Calculated properties

| Crystal | Symmetry | System | Method | Specific surface energy [J/m^2] |
|---|---|---|---|---|
| Fe2Co2Al | R-3m | (01-15) surface | r2SCAN | 2.40 |
| Ga5 Mg2(100) surface | I4/mmm | - | r2SCAN | 0.79 |
| schafarzikite-type ZnSb$_{2}$O$_{4}$(100) surface | - | - | r2SCAN | 0.37 |
| N2 Pt1 Sr2(110) surface | I4/mmm | - | r2SCAN | 0.62 |